InGaSe2 [P63mc], sheet, 4 layers by LDA => hole mass (harmonic mean over directions) 1.329 m_e
BiSbSe2Te [R3m] by r2SCAN+rVV10 => hole mass (harmonic mean over directions) 0.305 m_e
YAl3P3N [Cm] by PBEsol => hole mass (harmonic mean over directions) 0.483 m_e, energy of mixing from YAl3N4 and YAl3P4 in the Cm structure -85.95 meV/atom
triclinic Pt2Pd2Se6TeS [P1, #1] by r2SCAN => hole mass (harmonic mean over directions) 0.585 m_e
tetragonal magnesium lead oxide MgPbO2 [P4mm, #99] by r2SCAN+rVV10 => hole mass (harmonic mean over directions) 1.225 m_e
orthorhombic WSeTe [Pnnm, #58], nanosheet, number of layers: 1 by rev-vdW-DF2 => hole mass (harmonic mean over directions) 0.456 m_e
ScInGa2O6 [P-3m1] by PBE => hole mass (harmonic mean over directions) 2.117 m_e
ScInN2 [C2/m] by PBEsol => hole mass (harmonic mean over directions) 0.728 m_e, shear modulus (Hill average) 113.2 GPa, Young's modulus (Hill average) 284.6 GPa
monoclinic YLuSi2O7 [C2, #5] by MS2 => hole mass (harmonic mean over directions) 2.507 m_e
CdI2-type magnesium iodide, nanosheet, number of layers: 1 by r2SCAN+D3(BJ) => hole mass (harmonic mean over directions) 0.617 m_e
β-GaAlO3 [C2/m, #12] by PBE => hole mass (harmonic mean over directions) 4.275 m_e
monoclinic Bi3SbS6 [Cm, #8] by rev-vdW-DF2 => hole mass (harmonic mean over directions) 0.944 m_e